Calculated properties

According to PBEsol, Mg4Hf2Ti2P3N5 (P1, No. 1) (remark: doubtful: the cell and its end members may not have kept one structure) has an excess enthalpy over a mechanical mixture of P-1 Mg2HfTiN4 and P-1 Mg2HfTiP4 of 256.6 meV atom⁻¹.